[HSE06] V_O–N complex near the a-Al2O3/a-InGaZnO4 interface, 5.1 Å into the amorphous Al2O3 from interface 2 (remark: one site in one model; not checked against measurements): binding energy (positive if bound) relative to a free N atom (charge 0 before and after) = 5.15 eV
[HSE06] V_O–N complex near the a-Al2O3/a-InGa3Zn2O8 interface, 4.9 Å into the amorphous InGa3Zn2O8 from interface 1 (remark: one site in one model; not checked against measurements): binding energy (positive if bound) relative to a free N atom (charge +1 before and after) = 3.26 eV, binding energy (positive if bound) relative to a free N atom (charge 0 before and after) = 3.90 eV, binding energy (positive if bound) relative to a free N atom (Fermi level at the CBM of amorphous InGa3Zn2O8) = 4.25 eV
[HISS] V_O–N complex near the a-Al2O3/a-InGaZn4O7 interface, 1.9 Å into the amorphous Al2O3 from interface 1 (remark: one site in one model; a lower structure may be missing; includes a wider rearrangement of the stack; its depth differs with its charge; not checked against measurements): binding energy (positive if bound) relative to a free N atom (charge +2 before and after) = 0.49 eV
[r²SCAN] V_O–N complex near the a-SiO2/a-InGaZnO4 interface, model 2, 1.2 Å into the amorphous InGaZnO4 from interface 1 (remark: one site in one model; not checked against measurements): binding energy (positive if bound) relative to a free N atom (charge +1 before and after) = 4.07 eV, binding energy (positive if bound) relative to a free N atom (charge 0 before and after) = 4.41 eV
[HISS] V_O–N complex near the a-HfO2/a-InGa3Zn2O8 interface, 0.1 Å into the amorphous HfO2 from interface 2 (remark: one site in one model; includes a wider rearrangement of the stack; not checked against measurements): binding energy (positive if bound) relative to a free N atom (charge +1 before and after) = 4.22 eV
[HISS] V_O–N complex near the a-HfO2/a-InGaZn4O7 interface, 6.7 Å into the amorphous InGaZn4O7 from interface 1 (remark: one site in one model; includes a wider rearrangement of the stack; not checked against measurements): binding energy (positive if bound) relative to a free N atom (charge +1 before and after) = 3.84 eV